First-principles data

| formula | space group | theory | remark | heat of formation [eV per atom] | measured |
|---|---|---|---|---|---|
| tetragonal Ag4 Ni1 Rh1 | I422 | GGA-PBEsol | - | 0.32 | - |
| CuGaSe2 | P42/m | GGA-PBEsol | - | -0.29 | CuGaSe2 (I-42d): formation enthalpy = -316.6 kJ/mol |
| tetragonal Cu2 In1 Pd1 Sn8 | I4/mmm | r²SCAN | - | 0.03 | - |
| Hf2SnSe6 | R-3 | HSE06+D3(BJ) | - | -1.11 | - |
| tetragonal Ca1 P1 Sc1 | P4/nmm | LDA | doubtful: it includes the strain energy of another functional's geometry | -1.02 | - |
| monoclinic Se3 Sr1 | Pc | MS-PBEl | - | -1.03 | - |
| tetragonal Al2 Au1 Ba1 Ge1 | I4mm | r²SCAN+D3(BJ) | - | -0.61 | - |
| tetragonal MoB<sub>2</sub> (molybdenum diboride) | I4<sub>1</sub>/amd | MACE-MPA-0 (machine-learned potential) | - | -0.31 | MoB2 (hexagonal, P6/mmm): formation enthalpy = -96.3 kJ/mol (298 K) |
| rhombohedral Cd1 Sb4 Se1 Tl4 | R3m | vdW-DF2 | - | 0.04 | - |
| tetragonal Cu1 Hg5 | P4/mmm | MS-PBEl | doubtful: it includes the strain energy of another functional's geometry | 0.09 | - |
| hexagonal Lu3 Sc1 Zr2 | P-62m | optB88-vdW | doubtful: it includes the strain energy of another functional's geometry | 0.02 | - |
| Sr3MgO | Pm-3m | AM05 | - | -1.15 | - |
| ZrPdAuZn | F-43m | SCAN | doubtful: it includes the strain energy of another functional's geometry | -0.66 | - |
| triclinic Cd1 Mg1 S1 Se2 Zn1 | P1 | HSE | - | -1.04 | - |
| HfRuRhAl | F-43m | HSE | doubtful: it includes the strain energy of another functional's geometry | -1.24 | - |
| orthorhombic Co1 Fe3 Ni1 | Cmcm | LDA | doubtful: it includes the strain energy of another functional's geometry | 0.08 | - |